Relaxed structures from a DFT study of interstitial O near the interface of Si2N2O on Si(001)

They can include metastable forms and reference structures, such as a clean host or a free molecule. Learned potentials proposed many of the starting structures, and made any amorphous part.

A periodic cell (H8N50O26Si161, charge -1, net moment 1 μB), relaxed in r2SCAN:
245
Lattice="11.5491 0 0 0 11.5491 0 -0.0578 0.2343 28.0609" pbc="T T T"
O 7.37 7.46 0.081
N 11.303 0.251 0.174
N 3.487 3.321 0.358
Si 9.41 4.232 0.496
Si 6.538 11.492 0.685
Si 1.366 0.332 0.896
Si 5.094 3.677 0.931
Si 5.906 7.615 0.857
Si 1.374 7.77 0.9
Si 9.692 0.041 1.003
Si 10.504 7.873 0.979
Si 2.056 4.016 1.133
O 9.105 3.137 1.631
Si 9.609 5.991 2.035
Si 1.9 9.804 2.036
Si 5.802 1.784 2.132
Si 5.965 9.63 2.089
Si 5.586 5.693 2.177
Si 9.753 9.658 2.277
Si 1.649 2.075 2.415
Si 1.915 5.975 2.355
Si 9.457 1.795 2.5
Si 7.646 5.783 3.429
Si 3.901 9.74 3.372
Si 3.787 1.899 3.489
Si 11.453 5.756 3.559
Si 7.771 9.571 3.582
Si 0.1 9.723 3.624
Si 7.527 1.846 3.744
Si 3.821 5.912 3.682
Si 11.383 1.974 3.811
Si 3.822 3.865 4.87
Si 7.668 3.896 4.893
Si 7.668 7.654 4.92
Si 11.525 7.729 4.912
Si 3.861 7.877 4.915
Si 3.814 11.569 4.894
Si 11.461 3.934 5.04
Si 7.638 11.46 5.02
Si 11.522 11.564 5.067
Si 5.737 3.916 6.248
Si 1.915 3.884 6.27
Si 9.533 3.909 6.339
Si 9.596 7.722 6.297
Si 1.916 7.758 6.272
Si 5.755 7.771 6.311
Si 1.932 11.582 6.333
Si 5.702 11.551 6.324
Si 9.568 11.554 6.367
Si 5.749 1.987 7.616
Si 1.93 5.808 7.618
Si 5.724 5.813 7.643
Si 1.914 1.982 7.654
Si 9.575 1.97 7.672
Si 9.578 5.816 7.689
Si 9.567 9.634 7.702
Si 1.895 9.659 7.675
Si 5.727 9.668 7.707
Si 3.839 2.009 9.001
Si 7.648 1.987 9.019
Si 11.524 1.982 9.003
Si 0 5.784 8.987
Si 3.812 5.794 9.023
Si 7.641 5.811 9.03
Si 11.522 9.663 9.034
Si 3.808 9.672 9.058
Si 7.646 9.692 9.066
Si -0.003 7.699 10.337
Si 3.827 0.106 10.371
Si 7.653 0.098 10.41
Si -0.012 3.884 10.404
Si 3.808 3.885 10.429
Si 7.656 3.885 10.419
Si 3.811 7.718 10.36
Si 7.636 7.738 10.369
Si -0.022 11.623 10.369
Si 9.605 7.712 11.646
Si 1.907 0.153 11.728
Si 1.904 7.737 11.713
Si 5.715 7.703 11.72
Si 9.607 11.643 11.727
Si 5.722 0.115 11.772
Si 1.885 3.886 11.82
Si 5.729 3.867 11.794
Si 9.606 3.88 11.765
Si 9.618 9.645 12.949
Si 1.9 9.731 12.957
Si 5.692 9.664 12.986
Si 5.745 5.797 13.125
Si 9.571 5.845 13.065
Si 1.914 5.853 13.128
Si 9.653 1.971 13.178
Si 1.883 1.987 13.266
Si 5.717 1.999 13.255
Si 7.664 9.536 14.209
Si 3.77 9.693 14.339
Si -0.006 9.82 14.28
Si 11.487 5.982 14.399
Si 7.731 1.935 14.531
Si 3.848 5.794 14.516
Si 7.677 5.767 14.479
Si 3.787 1.985 14.71
Si 11.511 2.035 14.698
Si 7.659 11.366 15.592
Si 7.599 7.743 15.736
Si 3.779 7.801 15.719
Si -0.024 7.992 15.667
Si 7.826 3.882 15.91
Si -0.002 4.182 15.855
Si 3.799 11.444 15.905
Si 11.437 11.489 15.94
Si 3.803 4.002 16.089
Si 9.558 8.219 16.909
Si 5.846 10.693 16.891
Si 1.857 7.872 17.074
Si 5.651 8.183 17.057
Si 5.895 3.674 17.217
Si 1.83 11.11 17.245
Si 9.367 11.118 17.161
Si 9.741 4.419 17.331
Si 1.799 4.652 17.32
O 9.288 1.009 17.997
N 1.686 6.313 18.029
N 1.915 9.453 17.975
N 9.1 9.592 18.055
N 6.085 2.199 18.259
H 10.087 3.356 18.299
O 5.321 7.278 18.432
O 1.493 3.516 18.49
Si 9.771 6.587 18.472
N 1.933 0.665 18.595
N 6.311 4.701 18.618
Si 6.156 0.502 18.716
N 8.262 7.16 19.104
Si 1.73 2.211 19.405
Si 5.508 5.986 19.415
Si 8.852 1.463 19.478
Si 6.645 3.271 19.496
Si 8.3 8.857 19.478
N 4.858 11.222 19.6
Si 3.317 0.352 19.702
Si 1.115 6.569 19.677
N 11.021 7.061 19.655
Si 1.657 9.469 19.674
N 7.498 0.486 19.871
H 7.92 6.682 19.932
O 6.818 9.395 19.939
N 3.376 2.061 19.951
N 8.245 3.023 19.957
N 4.113 5.147 19.99
O 0.076 9.677 20.005
N 2.103 7.927 20.338
O 10.124 1.173 20.441
Si 4.123 3.421 20.65
N 2.517 10.642 20.603
Si 10.851 8.43 20.715
Si 5.51 10.026 20.744
O 5.715 3.128 20.838
N 1.343 5.318 20.768
O 6.271 6.486 20.826
N 0.813 2.488 20.925
N 9.231 8.81 20.944
Si 3.001 5.481 21.232
N 4.726 8.605 21.424
Si 7.487 0.355 21.587
Si 10.849 2.077 21.581
Si 8.436 3.28 21.668
O 10.049 3.507 21.767
Si 1.35 3.903 21.763
Si 3.074 8.144 21.803
N 3.065 3.885 21.865
N 6.021 11.151 21.987
H 7.7 4.459 22.102
Si 5.907 7.471 22.095
O -0.009 8.264 22.184
Si 2.416 10.793 22.277
N 8.707 10.999 22.338
N 8.033 1.792 22.483
N 3.043 6.593 22.507
Si 8.683 9.315 22.481
O 3.603 0.203 22.713
N 7.172 8.485 22.747
O 1.066 11.432 22.844
N 2.604 9.276 22.99
Si 5.124 0.344 23.215
N 10.747 1.44 23.207
Si 9.13 0.739 23.406
N 5.155 2.055 23.381
H 6.03 2.559 23.418
N 0.813 4.27 23.397
N 5.371 6.418 23.447
H 6.795 8.806 23.64
Si 11.104 8.121 23.74
Si 0.803 1.099 23.89
O 7.934 6.034 23.851
N 10.539 6.539 23.886
N 9.729 9.156 23.92
N 2.185 2.142 23.959
Si 3.769 5.99 23.978
Si 3.857 2.624 24.3
N 3.478 4.334 24.437
Si 11.331 5.138 24.357
Si 6.507 5.971 24.586
Si 2.208 9.389 24.647
Si 1.871 3.705 24.667
Si 9.222 5.967 24.777
N 0.88 8.256 24.848
N 5.397 11.373 24.811
N 9.896 4.377 24.925
H 1.813 10.734 24.943
N 8.511 11.598 24.904
H 5.237 10.421 25.112
O 6.414 4.463 25.163
Si 9.189 10.065 25.282
O 0.542 0.726 25.45
N 3.218 6.819 25.386
N 0.708 5.539 25.805
O 6.454 7.1 25.763
O 3.458 9.323 25.753
Si 1.523 7.006 25.853
N 4.11 2.083 25.967
Si 5.406 0.986 26.072
N 6.85 1.975 26.136
O 8.048 9.22 26.096
O 8.961 6.748 26.183
N 9.777 1.782 26.316
N 1.61 3.243 26.33
O 10.388 10.521 26.292
Si 8.247 1.011 26.374
Si 9.751 3.477 26.359
Si 6.829 3.655 26.533
Si 10.956 0.51 26.55
Si 7.713 7.718 26.583
Si 3.559 7.956 26.647
Si 2.919 2.432 27.143
N 8.343 4.046 27.167
Si 0.786 4.448 27.229
N 1.997 7.669 27.381
O 5.45 11.67 27.459
N 10.745 4.082 27.616
O 5.774 4.211 27.585
H 10.012 8.255 27.637
O 4.735 8.017 27.715
O 2.378 1.01 27.776
N 8.141 0.311 28.005

A periodic cell (H8N50O26Si161, charge -1, net moment 1 μB), relaxed in r2SCAN:
245
Lattice="11.5491 0 0 0 11.5491 0 -0.0578 0.2343 28.0609" pbc="T T T"
O 7.354 7.452 0.075
N 11.315 0.236 0.161
N 3.506 3.356 0.323
Si 5.074 3.962 0.645
Si 9.442 3.912 0.713
Si 6.561 11.38 0.698
Si 1.372 0.326 0.888
Si 5.898 7.621 0.851
Si 1.358 7.756 0.903
Si 9.691 0.084 0.982
Si 10.476 7.792 0.983
O 6.104 2.806 1.139
Si 2.07 4.012 1.136
Si 1.898 9.796 2.027
Si 9.611 5.858 2.071
Si 5.973 9.576 2.1
Si 5.919 1.579 2.227
Si 9.51 2.046 2.244
Si 5.557 5.738 2.154
Si 9.76 9.656 2.246
Si 1.689 2.068 2.408
Si 1.905 5.969 2.358
Si 7.628 5.77 3.421
Si 3.905 9.735 3.361
Si 3.836 1.906 3.464
Si 11.46 5.761 3.591
Si 7.8 9.571 3.57
Si 0.098 9.73 3.611
Si 7.691 1.889 3.695
Si 11.363 2.027 3.722
Si 3.812 5.914 3.676
Si 3.842 3.865 4.861
Si 7.674 3.903 4.9
Si 7.681 7.654 4.908
Si 11.536 7.748 4.916
Si 3.872 7.88 4.909
Si 3.851 11.578 4.871
Si 11.527 0.062 5.005
Si 11.477 3.928 5.039
Si 7.738 11.49 4.975
Si 1.945 0.059 6.286
Si 1.933 3.882 6.261
Si 5.747 3.918 6.25
Si 9.548 3.918 6.338
Si 9.608 7.721 6.296
Si 1.929 7.768 6.268
Si 5.771 7.78 6.299
Si 5.767 11.582 6.267
Si 9.62 11.552 6.367
Si 1.93 1.984 7.644
Si 5.766 1.989 7.608
Si 1.942 5.812 7.607
Si 5.74 5.823 7.635
Si 1.911 9.684 7.647
Si 9.59 1.974 7.666
Si 9.597 5.819 7.691
Si 9.595 9.635 7.699
Si 5.764 9.697 7.669
Si -0.01 1.988 8.996
Si 3.853 2.01 8.992
Si 7.663 1.991 9.014
Si 0.018 5.788 8.986
Si 3.825 5.802 9.013
Si 7.655 5.817 9.025
Si -0.001 9.668 9.026
Si 3.834 9.697 9.023
Si 7.667 9.703 9.054
Si 0.016 7.707 10.333
Si 3.829 7.738 10.335
Si 3.84 0.112 10.365
Si 7.665 0.102 10.407
Si 0.002 3.887 10.401
Si 3.821 3.891 10.418
Si 7.667 3.889 10.415
Si 7.65 7.748 10.361
Si -0.009 11.628 10.363
Si 9.619 7.72 11.64
Si 9.619 0.098 11.724
Si 1.919 0.157 11.723
Si 1.925 7.747 11.703
Si 5.725 7.712 11.709
Si 5.733 0.119 11.768
Si 1.9 3.89 11.816
Si 5.739 3.872 11.79
Si 9.618 3.884 11.762
Si 9.627 9.649 12.948
Si 1.909 9.737 12.954
Si 5.698 9.668 12.984
Si 5.751 5.805 13.117
Si 1.927 5.86 13.119
Si 9.581 5.851 13.06
Si 9.661 1.975 13.176
Si 1.892 1.99 13.262
Si 5.724 2.002 13.252
Si 7.669 9.539 14.207
Si 3.776 9.696 14.34
Si 0.002 9.823 14.281
Si 11.498 5.987 14.394
Si 7.737 1.936 14.528
Si 3.855 5.797 14.514
Si 7.682 5.772 14.474
Si -0.031 2.038 14.696
Si 3.793 1.985 14.71
Si 7.66 11.367 15.593
Si 7.601 7.746 15.734
Si 3.778 7.803 15.72
Si -0.02 7.995 15.668
Si 7.825 3.884 15.908
Si 0.002 4.185 15.854
Si 3.8 11.445 15.91
Si 11.438 11.493 15.942
Si 3.805 4.003 16.089
Si 9.559 8.223 16.909
Si 5.847 10.693 16.894
Si 1.856 7.871 17.081
Si 5.651 8.181 17.059
Si 5.894 3.671 17.22
Si 9.365 11.121 17.165
Si 9.739 4.421 17.326
Si 1.799 4.65 17.327
Si 1.828 11.111 17.253
O 9.282 1.01 18.003
N 1.684 6.311 18.035
N 1.91 9.452 17.983
N 9.099 9.593 18.056
N 6.08 2.196 18.264
H 10.081 3.357 18.296
O 5.314 7.272 18.43
O 1.494 3.516 18.499
Si 9.767 6.587 18.468
N 1.929 0.666 18.604
N 6.303 4.697 18.621
Si 6.152 0.498 18.722
N 8.257 7.159 19.097
Si 1.724 2.211 19.419
Si 5.498 5.981 19.417
Si 8.845 1.464 19.484
Si 6.637 3.269 19.502
Si 8.294 8.855 19.478
N 4.854 11.22 19.607
Si 3.312 0.35 19.711
Si 1.108 6.564 19.684
N 11.015 7.057 19.654
Si 1.653 9.465 19.684
N 7.493 0.484 19.877
H 7.911 6.679 19.922
O 6.809 9.393 19.931
N 3.369 2.057 19.969
N 8.237 3.023 19.966
N 4.104 5.143 19.999
O 0.072 9.671 20.02
N 2.097 7.921 20.344
O 10.119 1.175 20.444
N 2.515 10.639 20.611
Si 4.114 3.419 20.664
Si 10.842 8.42 20.722
O 5.707 3.128 20.845
N 1.332 5.32 20.784
O 6.268 6.485 20.822
Si 5.506 10.02 20.75
N 0.802 2.493 20.938
N 9.222 8.801 20.946
Si 2.992 5.479 21.242
N 4.715 8.598 21.429
Si 7.483 0.348 21.593
Si 10.839 2.075 21.589
Si 8.425 3.276 21.681
O 10.038 3.505 21.782
Si 1.334 3.907 21.785
Si 3.065 8.135 21.811
N 3.051 3.884 21.876
N 6.017 11.145 21.995
H 7.689 4.453 22.118
Si 5.9 7.464 22.093
O -0.024 8.238 22.19
Si 2.413 10.784 22.285
N 8.705 10.992 22.341
N 8.027 1.784 22.488
N 3.043 6.586 22.518
Si 8.675 9.307 22.483
N 7.144 8.511 22.73
O 3.604 11.727 22.745
O 1.061 11.428 22.843
N 2.584 9.264 22.992
Si 5.127 0.328 23.235
N 10.739 1.433 23.212
Si 9.122 0.732 23.413
N 5.158 2.041 23.379
H 6.035 2.541 23.436
N 0.799 4.264 23.433
N 5.377 6.385 23.438
H 6.739 8.877 23.593
Si 11.096 8.098 23.749
O 7.97 6.143 23.8
Si 0.796 1.091 23.89
N 10.551 6.513 23.915
N 9.718 9.136 23.921
N 2.185 2.127 23.958
Si 3.773 5.976 23.987
Si 3.86 2.605 24.296
N 3.487 4.316 24.442
Si 11.314 5.111 24.42
Si 6.554 5.96 24.547
Si 2.191 9.372 24.65
Si 1.877 3.682 24.67
Si 9.211 5.972 24.782
N 5.401 11.366 24.837
N 0.871 8.236 24.857
H 1.788 10.714 24.949
N 8.495 11.588 24.906
N 9.856 4.375 24.992
O 6.675 4.424 25.06
H 5.212 10.419 25.14
Si 9.174 10.05 25.283
O 0.535 0.723 25.449
N 3.204 6.796 25.396
O 6.439 7.067 25.746
O 3.452 9.306 25.741
N 0.662 5.538 25.873
Si 1.507 6.989 25.873
N 4.103 2.073 25.964
Si 5.4 0.982 26.102
O 8.035 9.195 26.089
N 6.826 1.984 26.159
O 8.928 6.71 26.202
N 9.759 1.767 26.326
N 1.601 3.24 26.33
O 10.381 10.507 26.282
Si 8.224 1.004 26.377
Si 9.713 3.468 26.43
Si 10.944 0.499 26.543
Si 6.833 3.683 26.53
Si 7.688 7.694 26.576
Si 3.552 7.946 26.644
Si 2.918 2.437 27.132
N 8.313 3.932 27.342
Si 0.763 4.416 27.263
O 5.649 4.52 27.252
N 1.996 7.665 27.39
O 5.435 11.683 27.5
H 10.009 8.181 27.634
N 10.741 4.002 27.684
O 4.73 8.03 27.708
O 2.392 1.022 27.783
N 8.137 0.261 27.989

A periodic cell (H8N50O26Si161, charge -2), relaxed in r2SCAN:
245
Lattice="11.5491 0 0 0 11.5491 0 -0.0578 0.2343 28.0609" pbc="T T T"
O 7.369 7.456 0.08
N 11.303 0.25 0.173
N 3.487 3.318 0.352
Si 9.409 4.228 0.498
Si 6.543 11.49 0.694
Si 1.367 0.327 0.899
Si 5.094 3.67 0.937
Si 5.906 7.613 0.863
Si 1.372 7.765 0.902
Si 9.693 0.033 1.008
Si 10.506 7.864 0.98
Si 2.061 4.014 1.137
O 9.094 3.113 1.608
Si 9.611 5.983 2.037
Si 1.901 9.801 2.034
Si 5.799 1.778 2.136
Si 5.961 9.629 2.089
Si 5.589 5.686 2.177
Si 9.751 9.648 2.277
Si 1.649 2.072 2.415
Si 1.917 5.974 2.356
Si 9.454 1.787 2.5
Si 7.646 5.78 3.428
Si 3.901 9.737 3.368
Si 3.785 1.902 3.492
Si 11.457 5.753 3.559
Si 7.771 9.571 3.579
Si 0.1 9.72 3.622
Si 7.524 1.844 3.746
Si 3.824 5.91 3.684
Si 11.38 1.972 3.806
Si 3.82 3.864 4.877
Si 7.666 3.894 4.896
Si 7.667 7.653 4.921
Si 11.526 7.727 4.914
Si 3.863 7.877 4.917
Si 3.813 11.566 4.894
Si 11.463 3.93 5.041
Si 7.633 11.458 5.022
Si 11.518 11.562 5.065
Si 1.913 3.885 6.277
Si 5.735 3.916 6.253
Si 9.533 3.908 6.34
Si 9.595 7.723 6.296
Si 1.917 7.756 6.272
Si 5.755 7.769 6.313
Si 1.929 11.582 6.332
Si 5.699 11.55 6.327
Si 9.566 11.554 6.366
Si 5.747 1.984 7.618
Si 1.925 5.81 7.62
Si 5.723 5.813 7.644
Si 1.912 1.98 7.656
Si 9.575 1.968 7.673
Si 9.576 5.817 7.687
Si 9.564 9.633 7.698
Si 1.893 9.658 7.671
Si 5.725 9.665 7.707
Si 3.838 2.009 9.003
Si 7.648 1.986 9.021
Si 11.523 1.983 9.007
Si -0.004 5.787 8.991
Si 3.809 5.794 9.025
Si 7.64 5.809 9.029
Si 11.52 9.664 9.031
Si 3.806 9.671 9.057
Si 7.646 9.69 9.065
Si -0.007 7.704 10.342
Si 3.826 0.103 10.371
Si 7.652 0.094 10.41
Si -0.014 3.886 10.407
Si 3.805 3.884 10.431
Si 7.655 3.885 10.422
Si 3.808 7.719 10.362
Si 7.636 7.737 10.371
Si -0.022 11.622 10.372
Si 1.907 0.156 11.728
Si 1.901 7.739 11.715
Si 5.713 7.703 11.719
Si 9.602 7.714 11.65
Si 9.605 11.643 11.727
Si 5.723 0.115 11.768
Si 1.884 3.888 11.82
Si 5.727 3.867 11.792
Si 9.604 3.88 11.765
Si 9.615 9.647 12.952
Si 1.899 9.735 12.958
Si 5.691 9.664 12.986
Si 5.743 5.796 13.123
Si 9.572 5.845 13.067
Si 1.914 5.853 13.128
Si 9.652 1.972 13.177
Si 1.881 1.989 13.266
Si 5.715 1.997 13.251
Si 7.66 9.539 14.215
Si 3.771 9.694 14.342
Si -0.007 9.82 14.283
Si 11.49 5.98 14.402
Si 7.727 1.937 14.532
Si 3.847 5.796 14.519
Si 7.675 5.769 14.48
Si 3.788 1.988 14.713
Si 11.508 2.035 14.702
Si 7.655 11.371 15.595
Si 7.597 7.744 15.738
Si 3.779 7.802 15.721
Si -0.024 7.99 15.667
Si 7.826 3.884 15.91
Si 0.001 4.177 15.858
Si 3.799 11.449 15.906
Si 11.435 11.489 15.942
Si 3.802 4.003 16.089
Si 9.558 8.221 16.908
Si 5.844 10.693 16.892
Si 1.856 7.873 17.073
Si 5.65 8.187 17.058
Si 5.894 3.672 17.212
Si 1.829 11.111 17.243
Si 9.366 11.118 17.159
Si 9.741 4.424 17.327
Si 1.801 4.655 17.317
O 9.287 1.008 18.001
N 1.685 6.315 18.033
N 1.915 9.454 17.979
N 9.097 9.594 18.059
N 6.083 2.198 18.264
H 10.08 3.365 18.304
O 5.321 7.279 18.437
O 1.5 3.522 18.496
Si 9.77 6.589 18.47
N 1.932 0.665 18.599
N 6.31 4.699 18.62
Si 6.155 0.501 18.715
N 8.262 7.161 19.109
Si 1.732 2.212 19.404
Si 5.508 5.985 19.414
Si 8.849 1.462 19.479
Si 6.643 3.27 19.496
Si 8.3 8.859 19.478
N 4.856 11.223 19.606
Si 3.315 0.352 19.704
Si 1.114 6.57 19.677
N 11.02 7.063 19.66
Si 1.657 9.47 19.675
N 7.496 0.485 19.875
H 7.924 6.683 19.939
O 6.818 9.395 19.948
N 3.376 2.06 19.957
N 8.242 3.021 19.96
N 4.113 5.147 19.992
O 0.077 9.68 20.011
N 2.102 7.928 20.343
O 10.121 1.174 20.444
N 2.517 10.642 20.608
Si 4.123 3.422 20.65
Si 10.851 8.431 20.717
Si 5.509 10.028 20.746
O 5.714 3.13 20.841
N 1.342 5.32 20.771
O 6.269 6.484 20.829
N 0.811 2.489 20.925
N 9.231 8.812 20.946
Si 2.999 5.482 21.232
N 4.725 8.606 21.429
Si 7.486 0.354 21.589
Si 10.848 2.079 21.581
Si 8.433 3.279 21.669
O 10.046 3.507 21.77
Si 1.349 3.903 21.763
Si 3.073 8.145 21.806
N 3.064 3.886 21.866
N 6.021 11.151 21.992
H 7.697 4.457 22.103
Si 5.907 7.471 22.095
O -0.01 8.267 22.187
Si 2.416 10.792 22.28
N 8.706 10.999 22.34
N 8.031 1.792 22.486
N 3.043 6.592 22.508
Si 8.683 9.315 22.482
O 3.602 0.2 22.723
N 7.174 8.481 22.75
O 1.066 11.432 22.848
N 2.603 9.275 22.994
Si 5.124 0.343 23.22
N 10.746 1.44 23.207
Si 9.129 0.739 23.408
N 5.153 2.054 23.381
H 6.028 2.558 23.422
N 0.812 4.269 23.396
N 5.372 6.417 23.446
Si 11.104 8.121 23.742
H 6.804 8.789 23.651
Si 0.802 1.1 23.891
O 7.934 6.029 23.85
N 10.539 6.538 23.885
N 9.727 9.155 23.921
N 2.183 2.143 23.959
Si 3.77 5.989 23.978
Si 3.855 2.622 24.303
N 3.478 4.333 24.438
Si 11.332 5.138 24.356
Si 6.507 5.97 24.586
Si 1.869 3.707 24.67
Si 2.207 9.387 24.651
Si 9.223 5.966 24.776
N 0.879 8.253 24.85
N 5.4 11.373 24.815
N 9.897 4.377 24.921
H 1.806 10.73 24.947
N 8.511 11.598 24.904
H 5.238 10.422 25.118
O 6.41 4.463 25.163
Si 9.189 10.066 25.284
O 0.541 0.726 25.45
N 3.221 6.821 25.383
N 0.715 5.533 25.8
O 6.457 7.101 25.759
O 3.457 9.323 25.755
Si 1.526 7.002 25.854
N 4.109 2.079 25.966
Si 5.409 0.986 26.078
N 6.852 1.976 26.133
O 8.047 9.22 26.095
O 8.963 6.75 26.179
N 9.778 1.783 26.312
N 1.608 3.238 26.33
O 10.391 10.521 26.288
Si 8.248 1.011 26.377
Si 9.752 3.478 26.358
Si 6.829 3.655 26.534
Si 10.957 0.511 26.553
Si 7.714 7.718 26.585
Si 3.56 7.955 26.65
Si 2.918 2.428 27.145
N 8.344 4.052 27.16
Si 0.789 4.445 27.234
N 2 7.664 27.381
O 5.456 11.673 27.463
N 10.745 4.084 27.612
O 5.773 4.203 27.586
H 10.01 8.254 27.639
O 4.741 8.014 27.71
O 2.375 1.004 27.771
N 8.145 0.308 28.002

A periodic cell (H8N50O26Si161, charge -2), relaxed in r2SCAN:
245
Lattice="11.5491 0 0 0 11.5491 0 -0.0578 0.2343 28.0609" pbc="T T T"
O 7.353 7.444 0.074
N 11.315 0.236 0.16
N 3.504 3.353 0.315
Si 5.074 3.952 0.645
Si 9.444 3.911 0.718
Si 6.566 11.374 0.706
Si 1.373 0.322 0.892
Si 5.898 7.612 0.857
Si 1.356 7.754 0.904
Si 9.691 0.082 0.987
Si 10.479 7.789 0.984
O 6.095 2.78 1.116
Si 2.074 4.011 1.139
Si 1.897 9.794 2.026
Si 9.617 5.856 2.07
Si 5.971 9.57 2.099
Si 5.916 1.57 2.228
Si 9.512 2.045 2.245
Si 5.56 5.726 2.155
Si 9.758 9.652 2.247
Si 1.693 2.066 2.408
Si 1.906 5.969 2.359
Si 7.632 5.768 3.418
Si 3.908 9.733 3.356
Si 3.837 1.915 3.467
Si 11.462 5.764 3.591
Si 7.799 9.572 3.567
Si 0.098 9.728 3.611
Si 7.689 1.891 3.691
Si 11.366 2.023 3.719
Si 3.814 5.912 3.678
Si 3.838 3.867 4.871
Si 7.674 3.903 4.901
Si 7.681 7.654 4.908
Si 11.537 7.747 4.922
Si 3.874 7.881 4.911
Si 3.851 11.58 4.868
Si 11.528 0.06 5.006
Si 11.479 3.927 5.038
Si 7.734 11.491 4.973
Si 1.946 0.061 6.288
Si 1.929 3.886 6.269
Si 5.747 3.919 6.253
Si 9.55 3.917 6.338
Si 9.607 7.722 6.296
Si 1.931 7.769 6.271
Si 5.772 7.781 6.301
Si 5.765 11.584 6.268
Si 9.617 11.553 6.365
Si 1.927 1.985 7.647
Si 5.764 1.988 7.609
Si 1.937 5.816 7.612
Si 5.741 5.825 7.635
Si 1.913 9.686 7.645
Si 9.591 1.974 7.666
Si 9.597 5.821 7.689
Si 9.592 9.635 7.693
Si 5.762 9.697 7.667
Si -0.011 1.99 9
Si 3.853 2.013 8.994
Si 7.663 1.992 9.015
Si 0.014 5.795 8.99
Si 3.825 5.803 9.014
Si 7.655 5.816 9.025
Si -0.002 9.671 9.021
Si 3.834 9.698 9.024
Si 7.666 9.703 9.051
Si 0.013 7.713 10.337
Si 3.828 7.74 10.337
Si 3.839 0.112 10.365
Si 7.664 0.101 10.407
Si 0.001 3.891 10.405
Si 3.819 3.891 10.421
Si 7.667 3.891 10.417
Si 7.65 7.748 10.361
Si -0.009 11.629 10.366
Si 9.617 7.724 11.644
Si 9.618 0.099 11.724
Si 1.919 0.161 11.723
Si 5.725 7.712 11.708
Si 1.924 7.75 11.704
Si 5.733 0.121 11.765
Si 1.899 3.893 11.815
Si 5.738 3.872 11.788
Si 9.616 3.885 11.762
Si 1.909 9.741 12.956
Si 5.697 9.67 12.983
Si 9.623 9.653 12.952
Si 5.75 5.805 13.116
Si 1.927 5.861 13.119
Si 9.581 5.852 13.062
Si 5.722 2.002 13.248
Si 9.659 1.977 13.176
Si 1.891 1.993 13.262
Si 7.665 9.543 14.213
Si 3.776 9.698 14.343
Si 0.001 9.823 14.283
Si 11.5 5.985 14.396
Si 7.734 1.94 14.53
Si 3.855 5.799 14.517
Si 7.681 5.774 14.476
Si 3.793 1.988 14.712
Si 11.516 2.039 14.699
Si 7.656 11.374 15.596
Si 7.598 7.747 15.737
Si 3.779 7.805 15.723
Si -0.021 7.993 15.668
Si 7.826 3.887 15.908
Si 0.005 4.182 15.855
Si 3.799 11.449 15.911
Si 11.437 11.493 15.944
Si 3.804 4.004 16.09
Si 9.559 8.224 16.907
Si 5.844 10.692 16.895
Si 1.855 7.872 17.08
Si 5.649 8.184 17.06
Si 5.894 3.669 17.216
Si 9.364 11.121 17.163
Si 9.74 4.425 17.323
Si 1.801 4.652 17.323
Si 1.827 11.111 17.251
O 9.281 1.01 18.006
N 1.683 6.312 18.039
N 1.91 9.453 17.987
N 9.097 9.595 18.061
N 6.079 2.195 18.269
H 10.076 3.365 18.301
O 5.313 7.273 18.435
O 1.5 3.52 18.504
Si 9.766 6.589 18.466
N 1.928 0.666 18.608
N 6.303 4.695 18.624
Si 6.15 0.497 18.722
N 8.256 7.16 19.101
Si 1.725 2.212 19.418
Si 5.499 5.981 19.416
Si 8.842 1.462 19.485
Si 6.635 3.268 19.503
Si 8.294 8.856 19.478
N 4.852 11.22 19.613
Si 3.311 0.349 19.712
Si 1.107 6.565 19.684
N 11.014 7.058 19.659
Si 1.652 9.465 19.685
N 7.491 0.482 19.881
H 7.916 6.679 19.928
O 6.809 9.392 19.94
N 3.368 2.055 19.974
N 8.234 3.02 19.97
N 4.104 5.143 20.001
O 0.073 9.672 20.026
N 2.096 7.921 20.348
O 10.116 1.174 20.447
N 2.515 10.637 20.615
Si 4.114 3.419 20.664
Si 10.842 8.42 20.724
O 5.706 3.129 20.847
N 1.33 5.321 20.787
O 6.266 6.483 20.824
Si 5.505 10.02 20.753
N 0.801 2.494 20.939
N 9.221 8.8 20.948
Si 2.991 5.479 21.242
N 4.714 8.598 21.433
Si 7.482 0.346 21.595
Si 10.838 2.075 21.59
Si 8.423 3.274 21.682
O 10.036 3.504 21.785
Si 1.334 3.908 21.785
Si 3.064 8.135 21.812
N 3.05 3.884 21.876
N 6.016 11.144 21.999
H 7.686 4.45 22.121
Si 5.899 7.463 22.094
O -0.024 8.238 22.192
Si 2.412 10.782 22.288
N 8.705 10.99 22.342
N 8.025 1.783 22.491
N 3.044 6.585 22.519
Si 8.674 9.306 22.485
N 7.144 8.508 22.734
O 1.061 11.427 22.845
O 3.603 11.723 22.751
N 2.583 9.262 22.995
Si 5.128 0.327 23.239
N 10.739 1.431 23.213
Si 9.121 0.73 23.415
N 5.155 2.04 23.379
H 6.032 2.54 23.44
N 0.799 4.263 23.433
N 5.377 6.382 23.438
H 6.745 8.864 23.603
O 7.971 6.138 23.798
Si 11.096 8.097 23.751
Si 0.795 1.09 23.891
N 10.552 6.511 23.915
N 9.718 9.135 23.922
N 2.184 2.127 23.957
Si 3.774 5.974 23.988
Si 3.858 2.602 24.299
N 3.486 4.314 24.443
Si 11.315 5.11 24.421
Si 6.555 5.958 24.547
Si 1.875 3.682 24.673
Si 2.191 9.369 24.653
Si 9.211 5.968 24.78
N 5.402 11.366 24.841
N 0.871 8.232 24.858
N 8.494 11.586 24.906
N 9.856 4.373 24.991
H 1.785 10.71 24.952
O 6.674 4.423 25.06
H 5.213 10.419 25.143
Si 9.174 10.05 25.285
O 0.535 0.72 25.449
N 3.206 6.796 25.394
O 6.442 7.068 25.741
O 3.453 9.304 25.741
N 0.667 5.534 25.871
Si 1.51 6.985 25.875
N 4.102 2.069 25.964
Si 5.402 0.982 26.107
O 8.035 9.193 26.089
N 6.827 1.983 26.154
O 8.928 6.708 26.199
N 9.759 1.766 26.32
N 1.598 3.235 26.329
O 10.384 10.507 26.278
Si 8.225 1.003 26.379
Si 9.712 3.467 26.431
Si 10.945 0.499 26.545
Si 6.833 3.682 26.533
Si 7.689 7.692 26.578
Si 3.554 7.943 26.647
Si 2.915 2.433 27.133
N 8.314 3.931 27.34
Si 0.764 4.412 27.267
O 5.648 4.519 27.251
N 1.999 7.662 27.389
O 5.441 11.683 27.503
H 10.004 8.184 27.637
N 10.741 4.002 27.681
O 4.737 8.024 27.704
O 2.39 1.016 27.778
N 8.141 0.258 27.985
